{"formula": "N15 Y13", "sg": "P4/nmm", "xc": "DFT-r2SCAN", "net spin moment [μB per atom]": 0.00}
{"formula": "In1 Ta2", "sg": "P4/nmm", "xc": "r2SCAN+rVV10", "calculated density [g cm⁻³]": 13.63, "energy relative to competing phases [meV per atom]": 125, "crystal binding energy relative to isolated atoms [eV atom⁻¹]": 6.26, "density of states at the Fermi energy [per eV per atom]": 1.02}
{"formula": "(1 0 -1) Ni1 Te3 surface", "sg": "C2/m", "case": "no spin", "xc": "r2SCAN+rVV10", "surface formation energy [J/m²]": 0.35}
{"formula": "(1 0 2) potassium metagallate surface", "sg": "Pbca", "xc": "DFT-r2SCAN", "remark": "perhaps lowered by a distortion", "surface formation energy [J/m²]": 0.98}
{"formula": "Au1 N2 Pa1", "sg": "R-3m", "xc": "DFT-HSE06", "calculated E_g [eV]": 2.62}
{"formula": "La1 S3 Sc1", "sg": "Pnma", "xc": "DFT-r2SCAN", "calculated density [g cm⁻³]": 4.29, "energy relative to competing phases [meV per atom]": 33, "crystal binding energy relative to isolated atoms [eV atom⁻¹]": 5.71}
{"formula": "(1 0 0) Al2 Hg1 O6 Si1 surface", "sg": "C2", "xc": "DFT-r2SCAN", "surface formation energy [J/m²]": 1.51}
{"formula": "Cu1 Rb2 S4 V1", "sg": "Fddd", "xc": "r2SCAN+rVV10", "weighted surface energy of the Wulff shape [J/m²]": 0.32, "relative area of the most exposed facet family in the Wulff construction [%]": 40, "particle flatness (Wulff model)": 1.36, "equilibrium crystal shape (ECS) elongation": 2.8, "sphericity Ψ of the equilibrium particle shape": 0.78, "formation energy ΔE_f for a 5 nm crystallite [eV atom⁻¹]": -1.122}